AgIrF5 (silver iridium fluoride) (C2/c, monoclinic), at T = 300 K by r2SCAN → median group velocity v_g of the heat carriers in the most thermally resistive direction 1.0 km/s, median phonon scattering time for heat-carrying modes in the direction of poorest heat conduction 7.0 ps
PtCr2O8 (C2/m), at 300 K by r²SCAN+rVV10 → median group velocity v_g of the heat carriers in the most thermally resistive direction 1.3 km/s, median phonon scattering time for heat-carrying modes in the direction of poorest heat conduction 10 ps
sodium indate (NaInO2) (R-3m, rhombohedral), at T = 600 K by r2SCAN → median speed of the phonons responsible for heat conduction along the easiest heat-flow direction 2.7 km/s, median heat-carrier lifetime in the most thermally conductive direction 3.0 ps
PtSnS4 (C2/m), at 300 K by r²SCAN+rVV10 → median group velocity v_g of the heat carriers in the most thermally resistive direction 1.4 km/s, median phonon scattering time for heat-carrying modes in the direction of poorest heat conduction 100 ps
Cs2CoSiO4 (Cmc2_1, orthorhombic), at T = 300 K by r²SCAN+U → median speed of the phonons responsible for heat conduction along the easiest heat-flow direction 1.6 km/s, median heat-carrier lifetime in the most thermally conductive direction 6.4 ps
SiAsTe3 (R-3, rhombohedral), at T = 300 K by r²SCAN+rVV10 → median group velocity v_g of the heat carriers in the most thermally resistive direction 1.1 km/s, median phonon scattering time for heat-carrying modes in the direction of poorest heat conduction 41 ps
GaGeAsS (P3m1), at 600 K by r²SCAN+rVV10 → median group velocity v_g of the heat carriers in the most thermally resistive direction 1.1 km/s, median phonon scattering time for heat-carrying modes in the direction of poorest heat conduction 48 ps
Ge4Se3S (P-1), at 600 K by r²SCAN+rVV10 → median speed of the phonons responsible for heat conduction along the easiest heat-flow direction 1.6 km/s, median heat-carrier lifetime in the most thermally conductive direction 7.4 ps
PdSnSe3 (C2/m), at 600 K by r²SCAN+rVV10 → median group velocity v_g of the heat carriers in the most thermally resistive direction 0.77 km/s, median phonon scattering time for heat-carrying modes in the direction of poorest heat conduction 13 ps
YbHCl (P4/nmm, tetragonal), at T = 300 K by r2SCAN → median speed of the phonons responsible for heat conduction along the easiest heat-flow direction 1.4 km/s, median heat-carrier lifetime in the most thermally conductive direction 10 ps
CoMn3O8 (cobalt manganese oxide) (R-3m, rhombohedral), at T = 300 K by r²SCAN+U+rVV10 → median speed of the phonons responsible for heat conduction along the easiest heat-flow direction 4.3 km/s, median heat-carrier lifetime in the most thermally conductive direction 17 ps
orthorhombic SiP2 (Pnma), at 300 K by r²SCAN+rVV10 → median group velocity v_g of the heat carriers in the most thermally resistive direction 1.6 km/s, median phonon scattering time for heat-carrying modes in the direction of poorest heat conduction 66 ps
ThAgPO (P4/nmm), at 300 K by r2SCAN (remark: These force constants put the top of the spectrum at 499 cm⁻¹, where frozen waves give 563, so the fit is doubtful) → median speed of the phonons responsible for heat conduction along the easiest heat-flow direction 1.8 km/s, median heat-carrier lifetime in the most thermally conductive direction 6.0 ps
MgHgS2 (magnesium mercury sulfide) (P3m1, trigonal), at T = 300 K by r2SCAN → median speed of the phonons responsible for heat conduction along the easiest heat-flow direction 2.3 km/s, median heat-carrier lifetime in the most thermally conductive direction 4.3 ps
Sr2BiAlSe5 (strontium bismuth aluminum selenide) (Cmc2_1, orthorhombic), at T = 600 K by r²SCAN+rVV10 → median speed of the phonons responsible for heat conduction along the easiest heat-flow direction 1.3 km/s, median heat-carrier lifetime in the most thermally conductive direction 3.1 ps
SrAuF6 (strontium gold fluoride) (P-1, triclinic), at T = 300 K by r2SCAN → median group velocity v_g of the heat carriers in the most thermally resistive direction 1.1 km/s, median phonon scattering time for heat-carrying modes in the direction of poorest heat conduction 2.1 ps